compound, symmetry, theory, result
C6H9N3O5, P-1, r2SCAN+rVV10, average volume of carbon atoms by Bader partitioning 7.2 Å3; average volume of hydrogen atoms by Bader partitioning 3.3 Å3; average volume of oxygen atoms by Bader partitioning 16.5 Å3; average volume of nitrogen atoms by Bader partitioning 14.9 Å3
YNiAu, C2/m, r2SCAN, ε2 at 3 eV excluding the intraband (Drude) term 12; ε2 at 5 eV excluding the intraband (Drude) term 5.8
Ni5Zn2Sn, I4/mmm, r2SCAN, formation energy from the elements -0.17 eV per atom
Hf3Ru3SiP2, P-62m, r2SCAN, 5d-projected local density of states at the Fermi level per eV per hafnium atom 0.58; 4d-projected local density of states at the Fermi level per eV per ruthenium atom 0.52; 3p-projected local density of states at the Fermi level per eV per silicon atom 0.25; 3p-projected local density of states at the Fermi level per eV per phosphorus atom 0.084
LiAgPuO4, Imma, r2SCAN, abs(m_spin) on Pu (SOC) 1.74 μ_B
CrZrF6, I4/mmm, r2SCAN+U, average QTAIM charge of Cr 1.67 e; average QTAIM charge of Zr 2.90 e; average QTAIM charge of F -0.76 e
Ca2Co2Ge2C, C2/m, r2SCAN, G-modulus 51.7 GPa; Young's modulus (Y) 128 GPa; Poisson coefficient 0.24; crystallographic density Dx 5.09 g/cm³; bulk modulus under hydrostatic loading 80.3 GPa; universal elastic anisotropy index 0.55
Sr6GeO8, Fm-3m, r2SCAN shifted to the HSE06 gap, refractive index n (λ → ∞) 1.81; electronic contribution to the dielectric constant 3.26; real refractive index (589 nm) 1.84; Abbe's number 27; lowest photon energy with direct absorption coefficient α_dir ≥ 1 μm⁻¹ 3.36 eV; computed blueshift of the absorption onset from the bandgap 0.18 eV